the gas-phase dissociation TiCl4(thf) → TiCl4 + THF (thf: tetrahydrofuran) was studied in ωB97M-V//ωB97X-D3(BJ) (remark: not checked against measurements), where its dissociation energy at 0 K equals 0.61 eV. Within HSE06 ΔSCF on r²SCAN+rVV10 geometries, a C atom (bonded to 3 F and C; C-F 1.33 to 1.36 Å, C-C 1.51 Å) of intact adsorbed hexafluoroacetylacetone (enol) on clean (001) face of HfO₂ in the monoclinic phase (adsorbate coverage of 0.95 per nm²) (remark: its lab check passed, but had no case like this; the surface is metastable, as it has a lower form; at best metastable, as a reacted form is lower; a bond of the surface opens) is found to have a C 1s BE (vs. E_vac of the adsorbate-free surface, one-point calibration to experiment) of 298.22 eV. an SnS-type monolayer of SnTe (at +2% strain along the zigzag axis with the other axis held, in a form that is relaxed from a start with the two planes slid opposite ways, and the metals close together between the chalcogens, on the polar form's lattice) was studied in r2SCAN (remark: not checked against measurements), where its E − E_polar equals 170.40 meV per 4-atom cell. An ordered monolayer of the carboxylic acid C13H26O2 (R-COOH → RCOO* + H*, R = dodecyl, H* on a surface anion) on unmodified ZrO₂(001) in the monoclinic phase was studied in BEEF-vdW on rev-vdW-DF2 geometries (remark: not checked against measurements; the surface may rebuild to a lower form; a small difference, which magnifies errors; at one density or more, includes a rearrangement of the surface), where its reaction energy per additional molecule as coverage goes from 2.48 to 3.73 nm⁻² (negative if favourable) equals -2.1 eV. Within PBEsol ΔSCF on r²SCAN+rVV10 geometries, an N atom (bonded to 2 C and Al; accepting an H bond from O; one of 3 alike) of intact adsorbed Al(NEt2)3 on hydroxylated α-cristobalite SiO₂(101) (single silanols, 4.9 OH/nm²) (adsorbate coverage of 0.61 per nm²) (remark: its lab check passed, but had no case like this; at best metastable, as a reacted form is lower) is found to have a N 1s BE (vs. E_vac of the adsorbate-free surface, one-point calibration to experiment) of 403.21 eV. A Co atom occupying a Hf lattice site (CoHf) in zircon-type HfSiO₄ (charge -2, spin 3/2, about Cs symmetry, nucleus: O with 1 Si at 1.61 Å, 1 Co at 2.15 Å and 1 Hf at 2.16 Å, 2.15 Å from the atom with the most spin, mean of 2 alike) was studied in PBEsol on HSE06 geometries, where its isotropic ¹⁷O hyperfine constant A_iso equals -16.2 MHz, its uniaxial hyperfine constant b of the oxygen-17 nucleus (A∥ = a + 2b) equals -2.38 MHz and its N↑ − N↓ in the atom's Voronoi cell equals 0.040 electrons. the oxidative addition reaction RuCl₂(CO)₂ + N₂H₄ → Ru(NH₂)₂Cl₂(CO)₂ in the gas phase was studied in ωB97M-V//ωB97X-D3(BJ) (remark: this method missed its lab check on transition metals' reaction enthalpies), where its enthalpy of reaction at 298 K equals -73.1 kJ/mol, its free enthalpy of reaction ΔrG at 100 °C and 1 bar equals -9.2 kJ/mol, its free enthalpy of reaction ΔrG at 200 °C and 1 bar equals 7.2 kJ/mol, its free enthalpy of reaction ΔrG at 300 °C and 1 bar equals 23.2 kJ/mol and its free enthalpy of reaction ΔrG at 400 °C and 1 bar equals 38.7 kJ/mol. Within RPBE//r²SCAN+rVV10, the ligand transfer F* + Hacac → acac* + HF, which hands acac to a top In atom (originally bonded to 3 O and 3 F) on fluorine-terminated bixbyite-type In₂O₃(111) with a F surface density of 3.4 nm⁻² (1.78 nm² surface cell) (remark: not checked against measurements; the ligand ends on another atom) is found to have a reaction energy from the separated reactants to the separated products of 0.62 eV.